Calculated properties

Compound & Space group & System & Theory & Remark & Result \\
\hline
polar Pca2₁ Hf0.5Zr0.5O2 containing Fe on 6.25% of cation sites together with compensating O-site vacancies on 1.56% of O sites & - & stress-free, single Hf15Zr15Fe2O63 special quasirandom structure, collective polarization reversal through the nonpolar tetragonal intermediate & DFT (PBEsol) & not checked against measurements; the tetragonal structure is distorted & ΔEsw (switching barrier) 42.6 meV per formula unit; energy of the switched state referenced to the as-built state, dopants staying on the same sites 6.6 meV per formula unit; half of the polarisation reversal 2P_s along the c-axis 50.0 μC/cm2 \\
polar Pca2₁ Hf0.5Zr0.5O2 containing Mg on 6.25% of cation sites together with compensating O-site vacancies on 3.12% of O sites & - & (001) thin film under 0% epitaxial strain, equal biaxial, one Hf15Zr15Mg2O62 SQS supercell, single-domain, Cartesian 1 along the longest lattice vector of the polar cell, 3 along +P with fluorite as the zero of polarization & DFT (LDA) & not checked against measurements & stiffness coefficient C44 70 GPa; stiffness coefficient C55 78 GPa; stiffness coefficient C66 103 GPa \\
Σ59 (3 3 10)[1-10] symmetric tilt grain boundary in bcc Nb & - & - & r2SCAN + Landauer transport & this method missed its lab check & RA product 0.761 fΩ m²; electron reflection coefficient R (mean) 59.2 %; specific Landauer conductance (per unit area) 0.7786 ×10¹⁵ S/m² \\
MgCu4In & F-43m & r2SCAN structure & r2SCAN + Boltzmann transport with a constant relaxation time & this method missed its lab check on Hall coefficients for a constant mean free path; the mean Hall coefficient's sign depends on the scattering that is assumed & ordinary RH (295 K, B → 0) -0.302 ×10⁻¹⁰ m³/C \\
*HCO → *CO + *H over Ir(111) & - & - & rev-vdW-DF2 & - & breaking C-H bond distance at the TS 1.18 Å; imaginary frequency of the transition state (magnitude, rigid slab) 147 cm^-1; Bader charge on the adsorbate in the transition state (net) -0.12 e; zero-point energy correction to the forward activation energy -0.09 eV \\
S substituting for Si at the coincidence interface of tetragonal WSi2(110) with Ti-terminated TiN(111) & - & one solute atom per 0.71 nm², with TiN strained 1.2% and 0.4% to fit a 4:9 surface-cell match at 0.2° rotation & DFT (r2SCAN) & not checked against measurements; an idealized interface, with no sites tried inside the TiN & E_seg,min (from a substitutional site in bulk WSi2, negative if bound) -1.68 eV \\
Ru(Me-amd)(CO)2 adsorbed on Ru(10-11) & - & Me-amd: N,N'-dimethylacetamidinate & RPBE//rev-vdW-DF2 & the same calculation in rev-vdW-DF2 missed its lab check & ΔEf (vs. Ru(s), CH4(g), NH3(g), H2O(g), H2(g)) 7.97 eV \\
C54 TiSi2(001) / 4 atomic planes of hcp Ti(0001) / bcc Mo(110) junction & - & bottom → top, 7:19:21 in-plane cells, strain ε_max = 2.9%, twist between close-packed rows θ12 = 11° and θ23 = 0°, a < b < c & DFT (r2SCAN) & an idealized interface; a lower structure may exist & interlayer spacing (between the lower TiSi2 and the Ti) 2.13 Å; d_min(Si–Ti) between the lower TiSi2 and the Ti layer 2.49 Å; shortest Ti-Ti distance (between the lower TiSi2 and the Ti) 2.64 Å \\
amorphous multicomponent oxide with In, Ga and Zn cations in a mole ratio of 5:1:3 & - & In atom (bonded to 6 O; 3.89 Å from the defect) at an O vacancy (charge +2; the missing O was bonded to 1 Ga and 2 Zn; nearest metals Zn at 2.4 Å, Zn at 2.5 Å, Ga at 2.7 Å, In at 2.9 Å and Ga at 3.4 Å) & LAK on r2SCAN geometries & such values missed their lab check, which had only other elements; a learned potential made the glass; the sign means little, as η is near 1 & ¹¹⁵In NMR quadrupolar coupling parameter C_Q -130 MHz \\
H-covered Si(001)-2×1 & - & reaction Ge2H6(g) + H* → GeH3* + GeH4(g) (exchange with a surface group; the molecule's Ge atom gives one of its own H atoms to the leaving group, and takes the surface's) at a surface Ge atom next to Si, 2.36 nm² slab cell & transition-state theory on rev-vdW-DF2//r2SCAN+rVV10 & not checked against measurements & log10 k_ads→TS (k in s⁻¹) at 800 °C 7.4 \\
InF3(01-12) surface & - & reaction In(NMe2)2* + F* + HNMe2(g) → In(NMe2)3* + HF(g) at a top In atom (originally bonded to 6 F), lateral cell area of 1.17 nm² & rev-vdW-DF2//r2SCAN+rVV10 & not checked against measurements; a state may be metastable & ΔE of ligand uptake 0.60 eV \\
wurtzite GaN & P63mc & vacancy of Ga next to interstitial H, in its lowest form at each charge & DD-r2SCAN & not checked against measurements & (−2/−1) charge transition level above the VBM 2.07 eV; pressure coefficient of the (-1/-2) transition level relative to the valence band maximum 1 meV/GPa; pressure coefficient of the energy separation from the (-1/-2) level up to the CBM 37 meV/GPa \\
amorphous In-Zn-O with In:Zn = 5:1 & - & In atom (neighbours O at 2.04, 2.10, 2.17, 2.25, 2.25 and 2.34 Å; nearest metal Zn at 2.98 Å; 3.95 Å from the defect) at an O vacancy holding two H (charge +1; as two H on metals; the missing O was bonded to 4 In and 1 Zn; nearest metals Zn at 1.9 Å, In at 2.4 Å, In at 2.6 Å, In at 2.8 Å and In at 2.8 Å) & LAK on r2SCAN geometries & a learned potential made the glass; the structure isn't a minimum in HSE06; the isotropic part lacks core polarization; this form is never the stable one in HSE06 & ¹¹⁵In isotropic hyperfine coupling constant -22.6 MHz; weakest principal hyperfine coupling to the indium-115 nucleus -22.1 MHz; middle eigenvalue of the In-115 hyperfine matrix (ordered by magnitude) -22.5 MHz; ¹¹⁵In A-tensor principal value (largest by absolute value) -23.2 MHz \\
amorphous In-Ga-Zn oxide (In:Ga:Zn = 3:1:2) & - & O atom (bonded to 3 In and 1 Zn at 1.96 to 2.18 Å), defect-free, quenched sample 1 & r2SCAN with semicore states & such values missed their lab check; a learned potential made the glass & ¹⁷O NMR quadrupolar coupling parameter C_Q 3.25 MHz \\
Si dangling bond back-bonded to three Si atoms near the SiO2/Si(001) interface (model 3) & - & 0.8 Å into the Si from interface 2, total charge 0, reaction: Si• + H2 → Si-H + H & LC-ωPBE + transition-state theory with a kT/h prefactor & one path at one site in one model; the same calculation in HSE06 missed its lab check & log10 kf (kf in s⁻¹, ZPE-corrected) at 125 °C 1.8; log10 kf (kf in s⁻¹, ZPE-corrected) at 400 °C 6.6 \\
wz-GaN with a cation-site Sc concentration of 25% & - & (0001) growth plane, +2% biaxial strain, one quasi-random Ga36Sc12N48 simulation cell, free of domain walls & r2SCAN+rVV10 & this method missed its lab check & piezoelectric charge constant d33,f of a clamped film, perpendicular to the film plane 9.17 pm/V \\
Rh & Fm-3m & Ga substituting for Rh at an intrinsic stacking fault (ISF) on (111) & RPBE on r2SCAN geometries & not checked against measurements & ΔE_seg (site adjacent to the fault plane, nearest position, negative = segregation favored) -0.119 eV \\
polar Pca2₁ HfO2 containing Gd on 6.25% of cation sites together with compensating O-site vacancies on 1.56% of O sites & - & (111) thin film under 0% epitaxial strain, equal biaxial, one Hf30Gd2O63 SQS supercell, single-domain, Cartesian 1 along the longest lattice vector of the polar cell, 3 along +P with fluorite as the zero of polarization & DFT (PBEsol) & not checked against measurements & stiffness coefficient C44 85 GPa; stiffness coefficient C55 79 GPa; stiffness coefficient C66 117 GPa \\
amorphous Ga-Zn-O with Ga:Zn = 5:1 & - & O atom (bonded to 2 Ga and 1 Zn; 3.89 Å from the defect) at an O vacancy holding two H (charge 0; as two H on metals; the missing O was bonded to 3 Ga; nearest metals Ga at 1.6 Å, Ga at 2.0 Å, Ga at 2.1 Å, Ga at 3.5 Å and Ga at 3.5 Å) & LAK on r2SCAN geometries & such values missed their lab check; a learned potential made the glass & ¹⁷O NMR quadrupolar coupling parameter C_Q 4.67 MHz \\
alpha-quartz SiO2 & - & oxygen divacancy (V(O)–V(O)), charge +2, atom: Si with 2 O at 1.57 to 1.59 Å and 1 Si at 2.41 Å, 1.3 Å from the defect & PBEsol ΔSCF on r2SCAN geometries & such values missed their lab check; an unsure alignment; the frozen core may make Si's shifts 10 to 20% too large; less sure, as charge may have moved towards the hole & Si 2p core-level binding energy shift from the defect-free crystal 2.02 eV \\
amorphous Ga2O3 with one O atom replaced by Cl & - & for EF at the conduction band minimum and ½Cl2 and ½O2 reservoirs, at the oxygen site formerly bound to gallium at 1.90, 1.90 and 1.98 Å & hybrid DFT (HSE06) & a learned potential made the glass; not checked against measurements; one site in one model & E^f (q = +1) 3.28 eV; E^f (q = -1) 3.74 eV \\
non-crystalline HfO2 carrying 6.7 OH per nm² of surface & - & Ta atom (bonded to 5 Cl, and to O of the surface) of intact adsorbed TaCl5, adsorption density 0.84 nm⁻² & r2SCAN ΔSCF on r2SCAN+rVV10 geometries & its lab check passed, but had no case like this; one small patch, and a learned potential made the glass; its calibration, in a metal, may not carry over; a bond of the surface opens; less sure for a transition metal in a compound & Ta 4f7/2 XPS peak position on a binding-energy scale zeroed at the adsorbate-free surface's vacuum level and calibrated with one measured line 31.18 eV \\
amorphous InGaZnO4 of low density (5.24 g/cm³) & - & O atom (bonded to 3 In; 3.00 Å from the defect) at interstitial H (charge -1; as H on metal; nearest metals In at 1.8 Å, Zn at 2.7 Å, Zn at 2.7 Å, Ga at 2.9 Å and Ga at 3.3 Å) & DFT (r2SCAN) & such values missed their lab check; a learned potential made the glass; usually not the lowest form at this charge & ¹⁷O NMR quadrupolar coupling parameter C_Q 6.58 MHz; EFG tensor asymmetry 0.34 \\
a single Mo adatom on Co(0001) with Zn in a quarter of its top layer & - & - & RPBE & the added element's arrangement is assumed & ΔE for adatom–surface atom exchange -1.167 eV \\
an adlayer of Cp on W(110) & - & 1.14 nm² cell & optB88-vdW//rev-vdW-DF2 & not checked against measurements; a forced packing, past saturation & average formation energy per adsorbate at a coverage of 4.4 nm⁻², relative to gas-phase CH4 and H2 4.78 eV \\
amorphous Ga-Zn oxide (Ga:Zn = 1:1) & - & H atom (neighbours Zn at 1.70 Å (which has 3 O), Ga at 1.82 Å (4 O), Zn at 2.09 Å (3 O); nearest O at 2.44 and 2.45 Å) at an O vacancy holding two H (charge 0; as two H on metals; the missing O was bonded to 2 Ga and 1 Zn; nearest metals Ga at 1.8 Å, Zn at 1.9 Å, Ga at 2.2 Å, Zn at 3.2 Å and Ga at 3.2 Å) & HSE06 on r2SCAN geometries & such values missed their lab check, which had only other elements; a learned potential made the glass & ²H quadrupolar coupling constant (C_Q) -0.044 MHz; EFG tensor asymmetry 0.55 \\
TaCl5* + SiH3* → TaCl4* + SiH3Cl* step on the (10-12) surface of TaSi2 with Si termination & - & - & rev-vdW-DF2 & this method missed its lab check; the barrier may be far too high, as the path may not begin at the reactant's lowest pose; further bonds break past the saddle & Ea relative to separately adsorbed reactants 1.01 eV \\
4H-SiC & P6_3mc & complex of H in an interstitial position and Ge substituting for Si (H(i)–Ge(Si)), 4H polytype, charge 0, spin 1/2, on the quasi-cubic site of Si, about Cs symmetry, nucleus: Si with 4 C at 1.89 to 1.91 Å and 1 H at 1.93 Å, 1.93 Å from the atom with the most spin & hybrid DFT (HSE06) & this charge is never the stable one & net spin within the atom's Voronoi cell 0.015 electrons; s-projected spin magnetization within the atom's PAW sphere 0.003 electrons; spin-up minus spin-down p occupation in the atom's PAW sphere -0.005 electrons; integrated d spin density inside the atomic PAW sphere 0.013 electrons \\
ScAl3 & - & (112) facet, L12 structure, unreconstructed, vicinal to (111), lowest-energy edge termination in PBEsol at midway chemical potentials, whose least coordinated atom is Sc with 7 neighbours, with 0.33 more Sc atoms per period than the crystal and its terraces would have & LDA on rescaled PBEsol geometries & not checked against measurements & workfunction 4.03 eV \\
aqueous-phase conversion of [Zn(C2H3O2)(H2O)5]⁺ to [Zn(C2H3O2)(OH)(H2O)3] with release of H2O and H⁺ & - & ligand, in any protonation state: acetate & r2SCAN-D4/SMD//B3LYP-D4 with no outer waters and a literature proton hydration energy & the same calculation in ωB97M-V/SMD missed its lab check; the method's mean absolute error on like measurements is 4.0 log units & acidity constant pK_a at 25 °C 9.9 \\
atomic F adsorbed on Si-terminated PtSi(011) (axes b < a < c) & - & - & RPBE//rev-vdW-DF2 & the same calculation in rev-vdW-DF2 missed its lab check & binding energy to the surface (negative if bound) -5.30 eV; ΔEf [HF(g)/H2(g) reference] -1.62 eV \\
perovskite CaTiO3 with 2 Ta for Ti and 1 Ca vacancy in 8 formula units & - & lowest arrangement found, stress-free, space group P1 & DFT (PBEsol) & not checked against measurements & min. optical phonon freq. at Γ (39 atoms/cell, no NAC) 74 cm^-1; highest Γ-point optical phonon frequency (39-atom cell, without LO-TO splitting) 850 cm^-1 \\